First-principles data

G0W0 with spin-orbit coupling run on rhombohedral HgBaO2 (R-3m) finished: calculated band gap = 4.6 eV
PBEsol run on CuBS2 (I-42d), neutral Cu vacancy, Cu-rich finished: formation energy E_f = 0.4 eV
r2SCAN+U, scaled to measurement run on hexagonal Al2CaO4 (P63) finished: Mn²⁺ luminescence energy from r2SCAN+U = 2.12 eV
r2SCAN run on Cs2KAuGe4 (Pmmn) finished: shear modulus G = 8 GPa, modulus of elasticity = 22 GPa
r2SCAN run on rhombohedral Al2AgPr (R-3m), (02-21) surface finished: adsorption energy of H2O calculated with the r²SCAN functional = -0.91 eV, adsorption energy of NH3 calculated with the r²SCAN functional = -0.95 eV, H2O adsorption energy minus NH3 adsorption energy with the r2SCAN meta-GGA functional = 0.033 eV
HSE06 run on monoclinic Sn3Ca2O8 (C2/m) finished: calculated min. direct gap = 4.59 eV, calculated band gap with SOC = 4.32 eV
r2SCAN run on monoclinic Al14Ca13 (C2/m) finished: shear modulus G = 29 GPa, modulus of elasticity = 71 GPa
OFR2 run on TaPd8 (I4/mmm) finished: formation energy from the elements = -0.3 eV atom⁻¹
HSE06 run on orthorhombic Ba3SiI2 (Fddd) finished: calculated band gap = 0.6 eV
r2SCAN run on orthorhombic Hg2Na5 (Ibam) finished: formation energy from the elements = -0.2 eV atom⁻¹ [measured: Hg2Na5 (phase not stated): formation enthalpy -93.8 kJ/mol]
r2SCAN, of the electrons alone, at long wavelengths run on orthorhombic Ti3GeO8 (C222) finished: birefringence δ = 0.021, index of refraction = 2.328
the study of adsorption in HSE06 (starting from r2SCAN's structures) run on rhombohedral W3Nb5 (R3m), (11-20) surface finished: HSE06 adsorption energy of N = -2.71 eV, HSE06 adsorption energy of O = -2.35 eV, HSE06 adsorption energy of N relative to that of O = -0.364 eV